Computed values

HSE03 predicts that CoAlSi (cobalt aluminum silicide) (space group P2_1/m, #11) has a V/N of 13 Å3/atom.

r2SCAN+D3(BJ)-ATM predicts that SrGa2S4 (strontium gallium sulfide) (space group I422, #97) has a V/N of 23 Å3/atom.

vdW-DF2 gives TaVMoCu intermetallic (space group F-43m, #216) a V/N of 16 Å3/atom.

DFT (LDA) gives Sn2C (tin carbide) (space group I-4m2, #119) a V/N of 21 Å3/atom.

DFT-HSE06 predicts that HfPtS2 (hafnium platinum sulfide) (space group R-3m, #166) has a V/N of 21 Å3/atom.

optB88-vdW predicts that YPd2CuGa2 intermetallic (space group P-3m1, #164) has a V/N of 17 Å3/atom.

DFT-PBEsol predicts that V6PtNi intermetallic (space group Pm-3, #200) has a V/N of 13 Å3/atom.

DFT-PBEsol gives SnGe9Si2 (space group P3m1) a V/N of 23 Å3/atom.